{"compound": "monoclinic Pb₃S₂Te", "space_group": "No. 15", "method": "AM05", "remark": "doubtful: it includes the strain energy of another functional's geometry", "enthalpy of formation [eV/atom]": -0.48}
{"compound": "orthorhombic Zn₃Hg₂Se₄Te", "space_group": "No. 44", "method": "DFT (PBEsol)", "enthalpy of formation [eV/atom]": -0.42}
{"compound": "monoclinic ordered PbS₀.₂Se₀.₈", "space_group": "No. 12", "method": "DFT (PBEsol)", "enthalpy of formation [eV/atom]": -0.54}
{"compound": "trigonal Sn₃TiS₈", "space_group": "No. 156", "method": "r2SCAN+D3(BJ)", "enthalpy of formation [eV/atom]": -0.81}
{"compound": "trigonal AlCu₉NiCo", "space_group": "No. 156", "method": "DFT (PBEsol)", "enthalpy of formation [eV/atom]": 0.03}
{"compound": "hexagonal AuSi", "space_group": "No. 194", "method": "WC", "enthalpy of formation [eV/atom]": 0.10}
{"compound": "orthorhombic NiSc₃", "space_group": "No. 63", "method": "AM05", "remark": "doubtful: it includes the strain energy of another functional's geometry", "enthalpy of formation [eV/atom]": -0.21}
{"compound": "tetragonal Cu₃W", "space_group": "No. 139", "method": "RPA@r2SCAN", "remark": "doubtful: it includes the strain energy of another functional's geometry", "enthalpy of formation [eV/atom]": 0.47}
{"compound": "tetragonal InZn₇N₂", "space_group": "No. 123", "method": "SOGGA", "remark": "doubtful: it includes the strain energy of another functional's geometry", "enthalpy of formation [eV/atom]": 0.24}
{"compound": "trigonal Sn₃Ni₃Cu₄Ag₂", "space_group": "No. 156", "method": "BLYP", "remark": "doubtful: it includes the strain energy of another functional's geometry", "enthalpy of formation [eV/atom]": 0.24}
{"compound": "rhombohedral As₄Te₃", "space_group": "No. 166", "method": "DFT-LDA", "enthalpy of formation [eV/atom]": 0.01}
{"compound": "orthorhombic TlLaS₂", "space_group": "No. 74", "method": "HSE06 hybrid DFT", "remark": "doubtful: it includes the strain energy of another functional's geometry", "enthalpy of formation [eV/atom]": -1.55}